Calculated properties

Task: estimate the PET-MAD-S 1.6 (machine-learned potential) result for Nb3Ru (Fm-3m).
Answer: V/N 16.8 Å³ per atom

Task: estimate the DFT-PBEsol result for Sc2O2S (P-3m1) (-4.5% uniaxial strain along [0001], other dimensions held).
Answer: calculated direct gap E<sub>g</sub>,dir 2.938 eV

Q: What does DFT (r2SCAN) give for CuAu-ordered Ga<sub>0.5</sub>Al<sub>0.5</sub>N (at 2.5 GPa)?
A: The lattice parameter a is 3.128 Å, the lattice parameter c is 4.406 Å, the theoretical density is 4.803 g/cm³, the average distance from each atom to its closest neighbor is 1.899 Å, the shortest bond length from N to its first coordination sphere is 1.884 Å and the maximum distance from N to its first-shell neighbors is 1.943 Å.

Q: What does DFT-PBEsol give for Ga4NP2Sb (P3m1) (+2% uniaxial strain along [1-100]) (remark: without LO-TO splitting)?
A: The top zone-centre optical mode is 588 cm-1.

Task: estimate the DFT (r2SCAN) result for AgGaS2 (R-3m).
Answer: calculated direct gap E<sub>g</sub>,dir 1.702 eV
When AgGaS2 (I-42d) is measured, the band gap is 2.7 eV.

Q: What does WC give for V<sub>6</sub>RhNi (Pm-3, #200)?
A: The electronic density of states near the Fermi level (within about 0.2 eV) is 1.042 states/eV per atom.

Q: What does r2SCAN+SOC give for Hg<sub>5</sub>ZnSe<sub>2</sub>Te<sub>4</sub> (P3m1, #156)?
A: The V/N is 32.0 Å³ per atom.

Task: estimate the vdW-DF-cx result for Ba<sub>3</sub>Ti<sub>2</sub>S<sub>7</sub> (I4/mmm, #139) (remark: doubtful: it includes the strain energy of another functional's geometry).
Answer: formation energy from the elements -1.94 eV/atom

Task: estimate the revTPSS result for LiAlGe (F-43m, #216) (on the lattice of LiAlSi).
Answer: electronic density of states near the Fermi level (within about 0.2 eV) 0.037 states/eV per atom

Q: What does r2SCAN+D3(BJ) give for LaYO2BrI (Imm2)?
A: The V/N is 23.2 Å³ per atom.

Task: estimate the G0W0+BSE result for RbNa<sub>2</sub>CuS<sub>2</sub> (I4/mmm, #139).
Answer: binding energy of the lowest Q = 0 exciton 0.766 eV and index of refraction n at a wavelength of 589 nm accounting for electron-hole attraction 2.036

Q: What does DFT (r2SCAN) give for Ba<sub>3</sub>Sc<sub>2</sub>Cu<sub>2</sub>O<sub>5</sub>S<sub>2</sub> (I4/mmm, #139) (-2.25% uniaxial strain along [001], other dimensions held)?
A: The lowest optical phonon frequency at Γ (imaginary shown as negative) is 46.66 cm-1, the average high-frequency dielectric constant is 5.390 and the directionally averaged long-wavelength refractive index is 2.322.

Task: estimate the r2SCANh result for Li<sub>2</sub>MgGeTe<sub>4</sub> (I-4, #82) (+2% biaxial strain in the (001) plane, other dimensions held).
Answer: calculated direct gap E<sub>g</sub>,dir 2.162 eV

Task: estimate the DFT-PBEsol result for Ni<sub>2</sub>As (Fm-3m, #225).
Answer: elastic stiffness coefficient c<sub>44</sub> 63.36 GPa, Drude ħω_p (rms average over x, y and z) 6.265 eV, directionally averaged resistivity–mean free path product 6.343 10⁻¹⁶ Ω m² and Hill-averaged Poisson ratio 0.418

Task: estimate the hybrid DFT (HSE06) result for CoPd<sub>3</sub> (I4/mmm, #139).
Answer: calculated energy gap 0.00 eV

Q: What does DFT (r2SCAN) give for D022-Mn<sub>3</sub>Ga (I4/mmm, #139) (remark: without LO-TO splitting)?
A: The top zone-centre optical mode is 257 cm-1.

Q: What does hybrid DFT (HSE06) give for CuCd<sub>2</sub>GaTe<sub>4</sub> (I-4, #82)?
A: The lowest optical phonon frequency at Γ (imaginary shown as negative) is 44.00 cm-1.

Q: What does DD-RSH-CAM give for Li<sub>3</sub>TaS<sub>4</sub> (P-43m, #215)?
A: The calculated direct gap E<sub>g</sub>,dir is 6.082 eV.

Q: What does DFT-PBEsol give for B2 LuZn (Pm-3m)?
A: The electronic density of states near the Fermi level (within about 0.2 eV) is 0.844 states/eV per atom, the average v<sub>F</sub> is 4.003 10⁵ m/s, the Drude ħω_p (rms average over x, y and z) is 4.821 eV and the directionally averaged resistivity–mean free path product is 10.27 10⁻¹⁶ Ω m².

Q: What does DFT (LDA) give for TaNbCN (Pmm2, #25)?
A: The V/N is 10.7 Å³ per atom.

Q: What does DFT (r2SCAN) give for CaTiIr<sub>2</sub>Ge (I-4m2, #119)?
A: The lattice parameter a is 4.051 Å, the lattice parameter c is 11.26 Å, the theoretical density is 9.796 g/cm³ and the average distance from each atom to its closest neighbor is 2.655 Å.

Q: What does PBEsol+D4 give for AuLi<sub>2</sub>PSe<sub>4</sub> (I-42m, #121) (remark: doubtful)?
A: The average high-frequency dielectric constant is 9.424 and the directionally averaged long-wavelength refractive index is 3.070.

Task: estimate the hybrid DFT (HSE06) result for Ta<sub>2</sub>Nb<sub>3</sub>Mn (R-3m, #166).
Answer: formation energy from the elements 0.25 eV/atom

Task: estimate the PET-MAD-S 1.6+D3(BJ) (machine-learned potential) result for ordered Hg<sub>0.5</sub>Zn<sub>0.5</sub>S<sub>0.5</sub>Te<sub>0.5</sub> (I2<sub>1</sub>2<sub>1</sub>2<sub>1</sub>, #24) (-0.75% uniaxial strain along [001]).
Answer: average lattice thermal conductivity at 300 K 1.350 W/(m·K) and average lattice thermal conductivity of the isotopically pure crystal at 300 K 1.361 W/(m·K)

Task: estimate the optB88-vdW result for ScNbMoGa (P4mm) (remark: without LO-TO splitting).
Answer: top zone-centre optical mode 260 cm-1

Task: estimate the DFT (r2SCAN) result for CuAlSnSe<sub>4</sub> (I-4, #82) (-2% biaxial strain in the (001) plane).
Answer: strain energy 3.567 meV per atom and average of the two in-plane principal stresses (tension taken as positive) -1.184 GPa

Task: estimate the HSE12 result for ScVO2Cl2 (Pmm2) (remark: doubtful: it includes the strain energy of another functional's geometry).
Answer: excess enthalpy over a mechanical mixture of Pmmn ScOCl and Pmmn VOCl 17.49 meV per atom

Q: What does DFT (r2SCAN) give for CaHgO<sub>2</sub> (P6<sub>3</sub>/mmc, #194)?
A: The total (electronic + ionic) dielectric constant is 7.3.

Q: What does B1WC give for InS (R-3m, #166) (-3% biaxial strain in the (0001) plane, other dimensions held)?
A: The calculated energy gap is 2.08 eV.
Experimentally, unstrained InS (β, orthorhombic, Pnnm) has a band gap of 2.07 eV (indirect).

Task: estimate the OFR2 result for Lu<sub>2</sub>PtPd (Fm-3m, #225).
Answer: formation energy from the elements -1.10 eV/atom

Task: estimate the LDA (VWN) result for L21 HfCo<sub>2</sub>Ga.
Answer: electronic density of states near the Fermi level (within about 0.2 eV) 0.635 states/eV per atom, average v<sub>F</sub> 2.971 10⁵ m/s, spin polarization P close to the Fermi level 26.33 % and max. atomic spin moment m<sub>s</sub> 0.455 μB

Task: estimate the r2SCAN+SOC result for Cs<sub>2</sub>ZnF<sub>5</sub> (P4/mmm, #123) (-1% biaxial strain in the (001) plane).
Answer: strain energy 0.360 meV per atom and average of the two in-plane principal stresses (tension taken as positive) -0.306 GPa